rhombohedral Ga3YO6 in R3, No. 146, (0001)-plane biaxial strain: -1%
functional: PBE
remark: doubtful
directionally averaged hole effective mass (harmonic mean): 2.947 m_e

monoclinic Mg2GeSiN4 in Pc, No. 7
functional: PBE
directionally averaged hole effective mass (harmonic mean): 1.496 m_e